According to N12, Ru<sub>2</sub>SnHfBa<sub>4</sub>O<sub>12</sub> [#166] (remark: doubtful: it includes the strain energy of another functional's geometry) has a mixing energy relative to Ba<sub>4</sub>HfRu<sub>3</sub>O<sub>12</sub> and Ba<sub>4</sub>HfSn<sub>3</sub>O<sub>12</sub> in the R-3m structure of 52.93 meV atom⁻¹.